formula  space group  case  theory  remark  result
B4NP2As  Cm, #8  -  PET-MAD-S 1.6 (machine-learned potential)  -  formation energy -0.2 eV per atom
Co2NiAl3  P3m1, #156  (11-20) face, 4.0 Å film  hybrid DFT (HSE06)  -  density of electronic states g(E) within roughly 0.2 eV on either side of the Fermi level 0.233 states/eV per atom; spin polarization near the Fermi level 26.25 %; highest spin moment of any atom 1.998 μ_B
ZrNbRu2  Fm-3m, #225  (110) face, 6.7 Å film  DFT (r2SCAN)  -  WF 4.4 eV
In7GaP4As4  R3m  neutral P interstitial, 48-atom cell, from the pure elements  DFT (r2SCAN)  -  E_form 2.6 eV
Ru4Co  R-3m, #166  (10-11) face, 9.1 Å film  DFT-PBEsol  -  magnetic moment 0.3 μB/atom
Sr4Pt2Cd6Al7Ga  I-42m  -  MS1  doubtful: it includes the strain energy of another functional's geometry  formation energy -0.4 eV per atom
Mg3Zn3S5Se  P1  -  SOGGA11-X  -  theoretical energy gap 5.6 eV
Fe2IrRh6  C2/m  (001) surface, 19.3 Å film  r2SCAN+rVV10  doubtful: it includes the strain energy of another functional's geometry  E_surf 2.6 J/m^2